r²SCAN predicts that ordered W0.875Mo0.125 [Im-3m] (temperature: 300 K) has a wavenumber below which vibrational modes carry 50% of the heat current of 121 cm^-1 and a wavenumber below which vibrational modes carry 90% of the heat current of 170 cm^-1.
r²SCAN predicts that orthorhombic SrHfO3 [Pnma] has a coefficient of thermal expansion (CTE) in the a direction at 300 K of 2.3 ppm/°C, a linear thermal expansion coefficient α_b at 300 K of 9.3 ppm/°C and a linear thermal expansion coefficient along the c axis at 300 K of 12.0 ppm/°C. As measured, SrHfO3 (Pnma) has a linear thermal expansion coefficient of 11.3 10⁻⁶/K (perovskite, polycrystal, 300 to 1200 K) and a linear thermal expansion coefficient of 11.3 10⁻⁶/K (mean coefficient, undoped, dilatometry and HT-XRD).